Computed values

With HSE06, we obtain for an O vacancy in Sr₃(BO₃)P in P6₃/mmc a trap level Et − Ev (2+/+) of 0.61 eV, a trap depth Ec − Et (2+/+) of 2.30 eV, a trap level Et − Ev (+/0) of 1.06 eV and a trap depth Ec − Et (+/0) of 1.85 eV. With r²SCAN with HSE06 band edges, we obtain for a H interstitial in HgP₂ in Pna2₁ a trap level Et − Ev (+/-) of 1.25 eV and a trap depth Ec − Et (+/-) of 0.66 eV. With HSE06, we obtain for interstitial H in ZrGeO4 in I41/a a trap level Et − Ev (+/-) of 4.46 eV and a trap depth Ec − Et (+/-) of 1.32 eV. Calculations on F on O's site in SrSn2Cl6·5H2O in C2/c (site 4e at 0 0.22 0.25) with HSE06 yield a trap level Et − Ev (+/-) of 2.32 eV and a trap depth Ec − Et (+/-) of 2.51 eV.